DFT results

According to r2SCAN+rVV10, Pt<sub>2</sub>Si (112) deposited on K<sub>2</sub>O (110), lattice match 3 has a minimum interfacial distance of 1.66 Å and an interface dipole potential of 4.43 eV.